Calculated properties

N3NbTiV (space group #156) / MACE-MPA-0 (machine-learned potential) / energy of formation: -1.3 eV/atom
Cr2MoSe4Te2 (space group #156) / MACE-MPA-0 (machine-learned potential) (remark: not the ground state; doubtful: it includes the strain energy of another functional's geometry) / energy of formation: -0.3 eV/atom
C3In3Sc (space group #194) / r²SCAN / energy of formation: 0.4 eV/atom
AlFeNa2O4 (space group #10) / GGA-PBEsol / energy of formation: -2.0 eV/atom
Ag4GeS6Si (space group #1) / PET-OMat-S (machine-learned potential) / energy of formation: -0.3 eV/atom
C2N4O4Te3 (space group C2/c) / HSE06+D3(BJ) (remark: doubtful: it includes the strain energy of another functional's geometry) / energy of formation: 0.5 eV/atom
CaLa2Nb2O9 (space group I4/mmm) / MACE-MPA-0 (machine-learned potential) / energy of formation: -3.1 eV/atom
Ru3Co4Sn2 (space group P-3m1) / optB86b-vdW (remark: not the ground state; doubtful: it includes the strain energy of another functional's geometry) / energy of formation: 0.2 eV/atom
C2FeZr (space group #129) / rVV10 / energy of formation: -0.3 eV/atom
Ta4RuCo4Ni (space group P4/mmm) / GGA-PBEsol / energy of formation: -0.1 eV/atom
GaPt2 (space group #194) / r²SCAN / energy of formation: -0.5 eV/atom
Au5Ir (space group #12) / LAK (remark: doubtful: it includes the strain energy of another functional's geometry) / energy of formation: 0.3 eV/atom
B3Rh2 (space group #194) / r2SCAN+rVV10 / energy of formation: -0.2 eV/atom
B2CrV (space group #38) / TM / energy of formation: -0.8 eV/atom
CPb6Si3 (space group #160) / rMS-RPBEl (remark: doubtful: it includes the strain energy of another functional's geometry) / energy of formation: 0.7 eV/atom
CoSe2Zn (space group #115) / rVV10 / energy of formation: -0.2 eV/atom
CsF6InSn (space group #149) / LDA (remark: doubtful: it includes the strain energy of another functional's geometry) / energy of formation: -2.6 eV/atom
Ba2CaS4Sr (space group #74) / r²SCAN / energy of formation: -2.4 eV/atom
KScSSe (space group R3m) / GGA-PBEsol / energy of formation: -1.7 eV/atom
Ni3Li (space group Pmm2) / GGA-PBEsol / energy of formation: 0.0 eV/atom
CrF6Sr (space group #166) / r²SCAN (remark: doubtful: it includes the strain energy of another functional's geometry) / energy of formation: -3.3 eV/atom
Al2Co4CrV (space group #166) / PET-OMat-S (machine-learned potential) / energy of formation: -0.3 eV/atom
ordered Ta0.5Nb0.5Al3 (space group #65) / GGA-PBEsol / energy of formation: -0.4 eV/atom
Pt2VS6 (space group C2/m) / LDA (remark: doubtful: it includes the strain energy of another functional's geometry) / energy of formation: -0.7 eV/atom